First-principles data

Within r2SCAN, HfSnF6 [C2/m, No. 12] is found to have a ΔH_f of -3.38 eV/atom.

ScMgAu4Al2 [R-3m, No. 166] was studied in r2SCAN, where its ΔH_f equals -0.60 eV/atom.